Simulation summary

According to DFT (PBE), BaPd3NiC [Pnma] has a magnetization M of 0.00 μ_B/atom. According to r2SCAN meta-GGA, Cd3 Mn1 O4 [Pm$\bar{3}$m, cubic] (uniaxial [001] strain of -4.5%) has a magnetization M of 0.00 μ_B/atom. According to PBEsol+U, B1 neodymium monosulfide (uniaxial [001] strain of -1.2%) (remark: doubtful: the cell isn't fully relaxed) has a magnetization M of 1.90 μ_B/atom. At the DFT (PBE) level, Cu1 Mg1 O2 [Pmn2$_{1}$, orthorhombic] shows a magnetization M of 0.00 μ_B/atom.